DFT results

Task: estimate the r2SCAN+rVV10 result for HgCd2F6 (P-6, hexagonal).
Answer: net magnetic moment 0.00 μB per atom

Q: What does r2SCAN+U give for Ba2VF6 (P21/c, monoclinic)?
A: The shear modulus is 18 GPa and the Young's modulus is 46 GPa.

Task: estimate the r2SCAN+U, at the ground state's structure result for LuY2AlO6 (P21/c, monoclinic).
Answer: estimated depth of Ce³⁺'s 5d level below the conduction band 0.68 eV

Q: What does r2SCAN+U give for La10Mg5Ga2Ge3O29 (P1)?
A: The energy above competing phases is 30 meV/atom.

Task: estimate the DFT (r2SCAN) result for Ni3SnBi2 (P63/mmc, hexagonal).
Answer: shear modulus 24 GPa and Young's modulus 63 GPa

Task: estimate the DFT (r2SCAN) result for pyrochlore Ca2Ru2O7.
Answer: formation energy -1.97 eV per atom

Q: What does DFT (LDA) give for Ca2Pd6Si(10-14) (R-3m, rhombohedral)?
A: The work function is 4.49 eV.

Q: What does DFT (r2SCAN) give for Bi24V2O41 (P222)?
A: The shear modulus is 28 GPa and the Young's modulus is 73 GPa.

Q: What does DFT (r2SCAN) give for CuZn2O3 (Imm2, orthorhombic)?
A: The largest atomic moment is 0.64 μB, the magnetisation is 0.17 T and the lead of parallel spins over the best other order is 2 meV per magnetic atom.

Task: estimate the DFT (r2SCAN) result for In4B9N13 (P-3m1, trigonal).
Answer: volume 12.0 Å³ per atom

Task: estimate the the study of doping limits (r2SCAN+rVV10, against HSE06's band edges) result for TlSbO3 (P-31c, trigonal).
Answer: p-type doping limit above the valence-band top 0.30 eV and n-type doping limit below the conduction-band bottom 0.27 eV

Task: estimate the learned potential, on a structure that it relaxed and DFT didn't result for MgNiPt5Au3(001) (C2/m, monoclinic) (slab: large).
Answer: adsorption energy of H2O by a learned potential, on a structure that it relaxed and DFT didn't -0.22 eV, adsorption energy of NH3 by a learned potential, on a structure that it relaxed and DFT didn't -0.67 eV and adsorption energy of H2O less that of NH3 by a learned potential, on a structure that it relaxed and DFT didn't 0.46 eV